Calculated properties

r2SCAN predicts that monoclinic Fe2 Ni5 Pd2 [C2/m, No. 12] (+1.5% equibiaxial strain in (010)) has a DOS within ~0.2 eV of EF of 0.677 states/eV per atom, a spin polarization P close to the Fermi level of -61.10 %, a largest local magnetic moment (spin contribution) of 3.248 μ_B, an energy difference ΔE with respect to the unstrained lattice of 2.980 meV atom⁻¹ and a half-trace of the in-plane stress tensor (compression negative) of 2.593 GPa.
r2SCAN+D3(BJ) gives triclinic F5 O2 Pd1 [P1, No. 1] (at 0.5 gigapascals) a R at 589 nm of 13.61 %, a real part of the complex refractive index at 193 nm of 0.360 and an extinction coefficient at 193 nm of 1.652.
HSE06 gives monoclinic Al2 As2 Ga3 N3 [C2, No. 5] (+3% equibiaxial strain in (001)) a calculated electronic band gap of 1.83 eV.
CHGNet 0.3.0 (machine-learned potential) gives monoclinic Ag2 Ge1 Se8 Si1 Sn2 [C2, No. 5] (-1% equibiaxial strain in (010)) (remark: doubtful: it relaxed to a cell whose proportions differ from the given one's by over 8%) an energy difference ΔE with respect to the unstrained lattice of 0.184 meV atom⁻¹ and a half-trace of the in-plane stress tensor (compression negative) of -0.114 GPa.